Computed values

amorphous InGaZnO4 (cooled at 3 K/ps), O atom (bonded to 2 In and 2 Ga; 3.16 Å from the defect) at an O vacancy holding one H (charge -1; as H on metal; the missing O was bonded to 1 In, 1 Ga and 2 Zn; nearest metals Zn at 1.6 Å, Zn at 1.9 Å, Ga at 2.2 Å, In at 2.6 Å and Ga at 3.0 Å) by DFT-r2SCAN (remark: such values missed their lab check; a learned potential made the glass; metals trap two of the electrons, and in HSE06 such forms are almost never as stable as charge +1) → ¹⁷O QCC (C_Q) -2.78 MHz, electric field gradient asymmetry parameter 0.87